Crystal; Symmetry; System; observed; Method; Remark; Enthalpy of formation [eV per atom]
NbSn2Te2S2Se2; Cm; -; -; rev-vdW-DF2; doubtful: it includes the strain energy of another functional's geometry; -0.40
MoNbHf₄C₆; Amm2; -; -; PBEsol; -; -0.60
NaGe₆; Cmcm; -; -; LDA; -; 0.01
BiSn₈Ba₃; P3m1; -; -; LDA; doubtful: it includes the strain energy of another functional's geometry; -0.42
CdV₂Br₆; C2/m; two-dimensional (2D) nanosheet, 1-layer; -; rVV10; not the ground state; -1.03
ReWS₂Se₂; Cm; two-dimensional (2D) nanosheet, 1-layer; -; r²SCAN+rVV10; doubtful: it includes the strain energy of another functional's geometry; -0.46
UHg2; P6/mmm; -; formation enthalpy = -3.9 kcal/mol; PBEsol; -; 0.09
PtRhMo; I4mm; -; -; BEEF-vdW; doubtful: it includes the strain energy of another functional's geometry; -0.23